First-principles data

| Formula | Space group | Case | Functional | Result | observed |
|---|---|---|---|---|---|
| SrIn2O4 | I4/mmm | - | r2SCAN+D3(BJ) | theoretical minimum direct band gap 1.476 eV | SrIn2O4 (tunnel structure, Pnma): band gap 3.6 eV |
| Mn2GeAl | P4/mmm, no. 123 | - | PBEsol | B0 182 GPa | - |
| Ba5Sr3Ca2Zn2 | I4mm, no. 107 | I4mm chemical order, 47% hetero-pairs | HSE12s+SOC | N(E) within ~0.4 eV of EF 1.043 states/eV per atom | - |
| CsTmS2 | P63/mmc | - | PBEsol | volume 27 A^3/atom | - |